With DFT-PBEsol, we obtain for substitutional erbium on the indium site in InAs (neutral) an Er–As interatomic distance (4 closest As neighbours) of 2.72 Å.